loss of one Br atom from adsorbed SiBrI to the surface, forming SiI* and Br*, on Si-terminated NbSi2(10-12) | optB88-vdW//rev-vdW-DF2 (remark: the same calculation in rev-vdW-DF2 missed its lab check) | activation energy (Ea) relative to the adsorbed reactant state 0.13 eV
CH3CH2CH2CH2* → CH3CH2CHCH2* + H* on Rh(111) | optB88-vdW//rev-vdW-DF2 (remark: the same calculation in rev-vdW-DF2 missed its lab check) | activation energy (Ea) relative to the adsorbed reactant state 0.49 eV